First-principles data

Calculations on one Ar atom in InGaZnO4 glass with transition-state theory on r²SCAN on r²SCAN+rVV10 geometries (remark: not checked against measurements; a learned potential made the glass; uncertain by an order of magnitude or more; a real film may be far more permeable; in some cells the gas only turns or shifts at the saddle, or the barrier is only a lower bound for its path, or a lower path may be missing, or the top is approximate, as no saddle converged, or one of the path's saddles is unconfirmed, so the barrier may be too low) yield a log10 permeability in mol/(m s Pa) at 25 °C (dilute-gas limit, median of 5 cells) of -89.8, a log10 permeability in mol/(m s Pa) at 200 °C (dilute-gas limit, median of 5 cells) of -61.9 and a log10 permeability in mol/(m s Pa) at 400 °C (dilute-gas limit, median of 5 cells) of -47.8.

Calculations on the loss of one H atom from adsorbed CH3CH2OH to the Mo(110) surface, leaving CH2CH2OH* and H*, at a CO precoverage of 10.7 per nm² (A = 1.12 nm²) with optB88-vdW//rev-vdW-DF2 (remark: not checked against measurements) yield a ΔE of reaction with adsorbates at infinite separation of 0.34 eV.

Calculations on the recoil ejection of O from the surface of surface obtained by adding 10.9 O atoms per nm² to bare Al(111) (single trajectory, O bonded to 3 Al atoms of the slab and 0.02 Å lower than the highest atom, given 10.81 eV of kinetic energy along the outward normal, 0.83 nm² supercell, T = 0 K) with r²SCAN molecular dynamics yield a force on oxygen directed back towards the surface at 4.82 fs of 4.90 eV/Å, a force on oxygen directed back towards the surface at 10.29 fs of 5.81 eV/Å, a force on oxygen directed back towards the surface at 15.91 fs of 4.10 eV/Å, a force on oxygen directed back towards the surface at 24.4 fs of 1.77 eV/Å, a force on oxygen directed back towards the surface at 34.61 fs of 1.19 eV/Å and a force on oxygen directed back towards the surface at 44.48 fs of 0.80 eV/Å.

With r²SCAN+rVV10, we obtain for the band of the twist of NH2 bonded to Hf and Si (mixed with the rock of NH2 bonded to Hf and Si; the lower in wavenumber of 2 such; one mode per cell) at the reacting site after the step N-HfCl2(NH2)* + NH3 → N-HfCl(NH2)2* + HCl (earlier: HfCl4 binds at N-H and loses Cl as HCl, then NH3 replaces the grafted group's Cl with NH2, releasing HCl) on β-Si3N4(0001) with 6.0 NH2 and 6.0 NH per nm² (1.5 nm² cell) (remark: not checked against measurements; the product may have lower forms) an IR intensity per cell with the field normal to the surface of 0.0 km/mol.

Calculations on a Ga atom (bonded to 4 O; to 5 O without the defect; 2.77 Å from the defect) at interstitial H (charge -1; as H on metal; nearest metals Ga at 1.6 Å, Zn at 2.4 Å, Ga at 2.8 Å, Zn at 2.9 Å and Ga at 3.0 Å) in amorphous In-Ga-Zn-O (In:Ga:Zn = 1:4:1) with HSE06 on r²SCAN geometries (remark: such values missed their lab check; a learned potential made the glass; usually not the lowest form at this charge) yield a C_Q(⁷¹Ga) of -18.9 MHz.

With r²SCAN with HSE06 band edges, we obtain for a N-on-O substitution (NO) in rhombohedral lanthanum aluminium oxide in R-3c, rhombohedral (remark: this method missed its lab check on levels) a ZPL position for electron capture by a center of charge 0 of 3.27 eV, an E_rel (e⁻ capture at q = 0) of 0.98 eV, a mean phonon energy ħω for electron capture at q = 0 of 62 meV, a lower limit on the Huang–Rhys factor for electron capture by a center of charge 0 of 15.9, a classical barrier for nonradiative electron capture in the 0 charge state of 1.33 eV and an emission linewidth at 300 K for electron capture by the 0 charge state of 0.64 eV.

With r²SCAN+rVV10//rev-vdW-DF2, we obtain for the NiCl2* + H* → NiCl* + HCl* step on Si-terminated NiSi2(111) bearing a H precoverage of 7.8 atoms per nm² (A = 1.15 nm²) (remark: this method puts whole depositions too far uphill; the layer rearranges into a higher form than its reference, and a lower one may exist; it may split as it lands; an adsorbed state may be short-lived) a ΔE of reaction with adsorbates at infinite separation of 0.18 eV.

With r²SCAN + T-matrix, we obtain for a Sb-on-Ge substitution (SbGe) in rutile germanium(IV) oxide (charge state +1) (remark: not checked against measurements; the defect's scattering is probably a little low; a charged defect's resonance can depend on the cell's size) a lowest resonance frequency of phonon scattering from scattering phase shifts, sharp and broad resonances alike of 4.9 THz.

With r²SCAN-D4/SMD//B3LYP-D4, we obtain for the aqueous cleavage of the Ti-N bond of Ti(OH)3-NHTi(OH)3 (a cluster model of the oxidised surface of a nitride of Ti) by water (3 further explicit waters, in pure water, hydrolysis) (remark: this method missed its lab check; the change with temperature is unreliable; the metal has fewer neighbors than in many solids, so may react far more easily than its film; the metal may hold too few waters; ωB97M-V's barriers on metals are below measured ones; forms with a further bridge, which can be much lower, were left out) a base-10 logarithm of the per-bond Eyring rate (s⁻¹) in neat water at 80 °C of 11.0 and a base-10 logarithm of the per-bond Eyring rate (s⁻¹) in neat water at 160 °C of 11.7.

With r2SCAN, we obtain for Ir migration by the interstitial mechanism in RhSi in Pnma (axes b < a < c) a net Bader charge of the Ir atom in the transition state of -1.34 e, an Ir magnetic moment at the saddle point of 0 μB, a transition-state relaxation volume of 20.5 Å³, a d_min(Ir-Si) at the TS of 2.24 Å and a d_min(Ir-Rh) at the TS of 2.55 Å.

With HSE06, we obtain for N on O's site next to Si on Al's site in α-Al2O3 in R-3c (charge -1, spin 1/2, about C1 symmetry, nucleus: Si with 1 N at 1.68 Å and 2 O at 1.76 to 1.77 Å, part of the defect and with the most spin) (remark: this charge is never the stable one; the isotropic part lacks core polarization) an eigenvalue of A(²⁹Si) closest to zero of -2012 MHz, a middle principal silicon-29 HFC value by magnitude of -2013 MHz and a largest-magnitude principal value of the ²⁹Si hyperfine tensor of -2187 MHz.

With r²SCAN-D4//ωB97X-D3(BJ), we obtain for gaseous Cr(C2Me2)(CO)4⁺ (doublet, cation of: (2-butyne)tetracarbonylchromium) an electronic energy difference E(quartet) − E(doublet) of 0.79 eV.